Task: estimate the DFT (PBEsol) result for a nitrogen-for-oxygen substitution (2-fold site) in TiO<sub>2</sub> (Pnma) (x_N = 12.5%).
Answer: lattice parameter a 6.032 Å, lattice parameter b 3.774 Å, lattice parameter c 8.913 Å, average distance from the dopant site to its 2 nearest neighbors 1.867 Å and ΔV/V (per-atom volumes) 2.140 %

Task: estimate the DFT (PBEsol) result for ZnMg<sub>5</sub>Se<sub>6</sub> (P4/mmm).
Answer: lattice parameter a 3.835 Å and lattice parameter c 16.25 Å

Task: estimate the DFT (PBE) result for Ga<sub>5</sub>InN<sub>6</sub> (Pm).
Answer: lattice parameter a 5.682 Å, lattice parameter b 3.271 Å, lattice parameter c 8.034 Å, crystal density 6.088 g/cm3, average distance from each atom to its closest neighbor 1.978 Å and angle β between the conventional lattice vectors a and c 90.06 °

Q: What does DFT (PBE) give for Ge<sub>3</sub>C (P3m1)?
A: The lattice parameter a is 3.640 Å and the lattice parameter c is 6.184 Å.

Task: estimate the r2SCAN meta-GGA result for Sn<sub>3</sub>Si<sub>3</sub>C<sub>2</sub>Ge<sub>4</sub> (Pmm2).
Answer: lattice parameter a 3.794 Å, lattice parameter b 3.877 Å and lattice parameter c 16.35 Å

Q: What does PBE+D3(BJ) give for As substituting for Se (site 1 of 3) in NbMoSSe3 (P3m1) (1 in 12)?
A: The lattice parameter a is 3.323 Å, the lattice parameter c is 12.29 Å, the average distance from the dopant site to its 3 nearest neighbors is 2.548 Å and the ΔV/V (per-atom volumes) is -0.992 %.

Q: What does DFT (PBE) give for a gold-for-zinc substitution in B2 ZnMn (1/16 substitution)?
A: The lattice parameter a is 3.033 Å, the average distance from the dopant site to its 8 nearest neighbors is 2.684 Å and the ΔV/V (per-atom volumes) is 1.228 %.

Q: What does DFT (PBE) give for Pb<sub>2</sub>CGe (R3m)?
A: The lattice parameter a is 4.116 Å, the lattice parameter c is 21.20 Å, the crystal density is 7.994 g/cm3, the average distance from each atom to its closest neighbor is 2.444 Å and the shortest nearest-neighbor distance is 2.305 Å.

Q: What does DFT-LDA give for GeC<sub>7</sub> (P-43m)?
A: The lattice parameter a is 3.820 Å.

Q: What does DFT (PBEsol) give for an oxygen-for-nitrogen substitution in Zr<sub>3</sub>CN (R3c) (1/6 substitution)?
A: The lattice parameter a is 5.657 Å, the lattice parameter c is 15.79 Å, the average distance from the dopant site to its 6 nearest neighbors is 2.306 Å and the ΔV/V (per-atom volumes) is -0.058 %.

Q: What does DFT (PBEsol) give for Te<sub>2</sub>GeO<sub>6</sub> (P2<sub>1</sub>/c)?
A: The lattice parameter a is 5.246 Å, the lattice parameter b is 6.888 Å and the lattice parameter c is 8.932 Å.

Task: estimate the DFT (PBEsol) result for a selenium-for-iodine substitution in AgI (I4/mmm) (biaxial ε<sub>∥</sub> = -0.8% on (001), doping level 1/16).
Answer: lattice parameter a 4.198 Å, lattice parameter c 5.960 Å, average distance from the dopant site to its 6 nearest neighbors 2.729 Å and ΔV/V (per-atom volumes) -1.124 %

Q: What does DFT (PBEsol) give for Sn<sub>2</sub>SiGeC<sub>4</sub> (P-4m2)?
A: The lattice parameter a is 3.347 Å and the lattice parameter c is 9.541 Å.

Task: estimate the r2SCAN meta-GGA result for TaSc<sub>3</sub>O<sub>7</sub> (C222<sub>1</sub>).
Answer: lattice parameter a 7.240 Å, lattice parameter b 10.04 Å, lattice parameter c 7.098 Å, crystal density 5.508 g/cm3, average distance from each atom to its closest neighbor 2.022 Å and average nearest-neighbor distance around Ta (CN = 6) 1.960 Å

Task: estimate the PBE+D3(BJ) result for MoW<sub>3</sub>S<sub>3</sub>Se<sub>5</sub> (P3m1).
Answer: lattice parameter a 3.231 Å and lattice parameter c 25.07 Å

Q: What does rev-vdW-DF2 give for MoSeTe (P-3m1)?
A: The lattice parameter a is 3.418 Å, the lattice parameter c is 13.56 Å, the crystal density is 7.323 g/cm3, the average distance from each atom to its closest neighbor is 2.610 Å and the mean spacing of neighbouring layers is 6.780 Å.